Simulation summary

mercury-doped InAs (F-43m) with a dopant concentration of 2.8×10²⁰ atoms/cm³ (1.56% of the indium replaced), periodically repeated neutral impurity, at the pure host's r2SCAN+rVV10 lattice constants, SOC not included
functional: r2SCAN
remark: the same calculation in HSE06 missed its lab check
calculated doping-induced band gap change between the host-like band edges: -0.047 eV

(101)-oriented alpha-cristobalite SiO2 with 4.9 Q3 Si-OH surface sites per nm², band of the umbrella of CH3 bonded to Ga (2 modes per cell) at the reacting site after the step Hf-O-H* + GaMe3 → Hf-O-GaMe2* + CH4 (earlier: HfCl4 binds at O-H and loses Cl as HCl, then H2O replaces the grafted group's Cl with OH, releasing HCl (three times)), 1.6 nm² surface cell
functional: rev-vdW-DF2
remark: such values missed their lab check in r2SCAN+rVV10; the product may have lower forms
intensity-weighted band centre (harmonic): 1191 1/cm

orthorhombic antipolar Hf0.5Zr0.5O2 (space group No. 61, Pbca) containing uncompensated oxygen vacancies on 1.56% of the O sublattice, in-plane lattice fixed to the polar phase's (001) plane at 0% biaxial strain, most stable orientation of this phase, one Hf16Zr16O63 special quasirandom structure
functional: HSE06 on r2SCAN+rVV10 geometries
remark: not checked against measurements
energy relative to the polar o-phase (Pca2_1) film: -11.1 meV per formula unit

Mo(N(CH3)2)4 adsorbed on Mo(110) precovered with 14.3 Al per nm², 1.75 nm² cell
functional: rev-vdW-DF2
d_max(Mo-N) within the adsorbate: 1.95 Å
length of the C–N bond in the adsorbed state: 1.46 Å